Q: What does vdW-DF2 give for Si2H6 on θ-TaN(0001), clean Ta-terminated slab (coverage 1.12 per nm², reacted: split into 2 × SiH3 (on Ta), 1 Si-Si bond opened) (remark: the same calculation in r2SCAN+rVV10 missed its lab check; the surface is metastable, as it has a lower form; other products may be lower)?
A: The ΔE_ads, reactive, from the gas phase (exothermic < 0) is -3.70 eV.

Q: What does r²SCAN on r²SCAN+rVV10 geometries give for an As atom (in AsH2; bonded to 2 H, and to Si of the surface) of reacted AsH3 (split into AsH2 (on Si) and H (on Si)) on bare Si(100), with buckled dimers (p(2×2)) (coverage 0.85 per nm²) (remark: other products may be lower)?
A: The net Bader charge of the arsenic atom in the ground state is 0.15 e, the Bader charge on As in the core-hole state, including the charge of the hole is 0.02 e and the Bader electron gain ΔN of the adsorbate in response to core ionization (overestimates the transferred charge) is 0.57.

Q: What does DD-r²SCAN give for an iridium atom occupying a hafnium lattice site (Ir_Hf) in m-HfO2 (μ_tot(q = -4) = 1 μB, μ_tot(q = -5) = 0 μB, q = -5 in a metastable atomic configuration) (remark: one charge is never the lowest (negative U); an unsure charge correction; the host also self-traps holes; such values missed their lab check)?
A: The free-to-bound emission linewidth at 0 K (hole capture in charge state -5) is 0.51 eV.

Task: estimate the harmonic transition-state theory on r²SCAN+rVV10//rev-vdW-DF2 result for the elementary step SiH2I2* → SiH2I* + I* on the Si-terminated (011) surface of PtSi (axes b < a < c) (remark: the same calculation in rev-vdW-DF2 missed its lab check on barriers).
Answer: log10 of the rate constant of the forward reaction in s⁻¹ at 200 °C 12.0, log10 of the rate constant of the forward reaction in s⁻¹ at 300 °C 12.1, log10 of the rate constant of the forward reaction in s⁻¹ at 400 °C 12.2, log10 of the reverse rate coefficient in s⁻¹ per surface site at 300 °C, for unit coverages of the reacting species -3.0 and log₁₀ of the surface reaction probability per collision from the gas phase at 300 °C -0.1